monoclinic AlAu6Pd2 (space group C2/m, no. 12)
functional: r2SCAN
D(EF): 0.31 per eV per atom

paramontroseite O2V
functional: r2SCAN+U
average atomic basin volume of vanadium from Bader analysis: 6.8 Å^3
average atomic basin volume of oxygen from Bader analysis: 12.6 Å^3

tetragonal BaGe3Mg4 (space group P4/mmm, no. 123)
functional: r2SCAN
mean atomic volume: 23.4 Å^3/atom

monoclinic FeGeLaSi (space group P21/m, no. 11)
functional: r2SCAN
ΔHf: -0.61 eV atom⁻¹

rhombohedral AgNp3S8Tl4 (space group R-3m, no. 166)
functional: r2SCAN+rVV10
mean atomic volume: 25.9 Å^3/atom

hexagonal Ge3Sb3Sc10 (space group P-62m, no. 189)
functional: r2SCAN
remark: metallic, and in good metals electrons carry most of the heat
K/μ: 1.47
speed of longitudinal sound waves: 5.71 km s⁻¹
transverse sound velocity: 3.41 km s⁻¹
mean acoustic wave velocity: 3.77 km s⁻¹
Debye temperature (ΘD): 404 K
minimum phonon thermal conductivity: 0.90 W/m-K

ScNi2Al4 (space group Pnma)
functional: r2SCAN
interband imaginary permittivity ε″ at 0.5 eV: 69
interband imaginary permittivity ε″ at 0.75 eV: 47
interband imaginary permittivity ε″ at 1 eV: 33
interband imaginary permittivity ε″ at 1.25 eV: 27
interband imaginary permittivity ε″ at 1.5 eV: 20
interband imaginary permittivity ε″ at 2 eV: 15

C13H17NO3 (space group Cc)
functional: r2SCAN+rVV10
E_hull: 148 meV per atom
cohesive energy Ec: 4.76 eV atom⁻¹
mass density: 1.31 g/cm3

V3W2Mo3 (space group Immm)
functional: r2SCAN
ε′(633 nm): -1.5
imaginary part of the dielectric function at 633 nm: 27

orthorhombic AsAu3Cs4 (space group Pmm2, no. 25)
functional: r2SCAN
electron occupation of the 5p subshell per cesium atom: 6.0
band center ε_5p − EF of occupied Cs states: -10.01 eV
electron occupation of the 5d subshell per gold atom: 9.9
band center ε_5d − EF of occupied Au states: -3.74 eV
electron occupation of the 4s subshell per arsenic atom: 1.8
band center ε_4s − EF of occupied As states: -10.19 eV

monoclinic Co2F6Fe (space group C2/m, no. 12)
functional: r2SCAN+U
Nv at 300 K: 1.5e+21 cm⁻³
E(VB) − E(VB−1) in the spin channel of the valence-band maximum: 1.94 eV
energy distance to the opposite-spin VBM: 1.20 eV

trigonal CdF6LiSc (space group P-31c, no. 163)
functional: r2SCAN
EFG tensor eigenvalue Vzz for Li: -0.048 ×10²¹ V/m²
asymmetry parameter of the electric field gradient at Li: 0.00
unsigned quadrupole coupling constant (QCC) of Li: 0.047 MHz
maximum lithium nuclear quadrupole resonance (NQR) frequency: 0.023 MHz
EFG tensor eigenvalue Vzz for Cd: -0.49 ×10²¹ V/m²
asymmetry parameter of the electric field gradient at Cd: 0.00